Calculated properties

DFT-LDA predicts that FeOP [P21/c] has a density of states within about 0.4 eV of the Fermi energy of 0.845 states/eV per atom, a spin polarisation of the electronic states near the Fermi level of -90.55 % and a maximum site-projected spin moment of 1.029 μ_B.
r2SCAN meta-GGA predicts that ordered CGe0.25Si1.75 [P3m1] has a density of states within about 0.4 eV of the Fermi energy of 0.166 states/eV per atom.
vdW-DF3-opt1 gives BiCa4N2SbZn2 [I4/mmm] a density of states within about 0.4 eV of the Fermi energy of 0.139 states/eV per atom.
r2SCAN meta-GGA predicts that ordered Ni3Si0.5Ge0.5 [R-3m] (uniaxial strain ∥ [0001]: +1%) has a density of states within about 0.4 eV of the Fermi energy of 0.632 states/eV per atom, a strain-induced change in total energy of 1.053 meV atom⁻¹ and an applied uniaxial stress (σ > 0 for tension) of 3.183 GPa.
r²SCAN+rVV10 gives S7Sn3TeZr [P3m1] a density of states within about 0.4 eV of the Fermi energy of 0.163 states/eV per atom.
DFT-LDA gives ordered NbS0.5Se0.5Te [P3m1] (biaxially strained by +1% in the (0001) plane) a density of states within about 0.4 eV of the Fermi energy of 0.772 states/eV per atom.
DFT-LDA gives Sc4NiPt3Cu4Sn4 [P-43m] (+3% biaxial strain in the (001) plane) a density of states within about 0.4 eV of the Fermi energy of 0.366 states/eV per atom.
BEEF-vdW gives Ga [R-3m] (-2.25% biaxial strain in (0001), no Poisson relaxation) a density of states within about 0.4 eV of the Fermi energy of 0.306 states/eV per atom and a mean in-plane stress (negative in compression) of -2.204 GPa.